{"compound": "GaHf₂Si", "space_group": "P2₁/m", "method": "r²SCAN", "r2SCAN plasma frequency [eV]": 3.98, "electrical resistivity of a square nanowire 8 nm wide at 300 K (r2SCAN) [micro-ohm cm]": 20.9, "phonon-limited resistivity at 77 K from the Ziman formula (r2SCAN) [micro-ohm cm]": 3.09, "Drude momentum relaxation time at T = 300 K calculated with r²SCAN [fs]": 15.7, "temperature coefficient of resistivity (TCR) due to electron-phonon scattering at 300 K, calculated with r2SCAN [% per K]": 0.368, "ratio of the largest to the smallest principal resistivity": 3.06}
{"compound": "Pt₂Ti₃Zn", "space_group": "P-3m1", "method": "r²SCAN", "mean atomic volume [A^3/atom]": 15.7}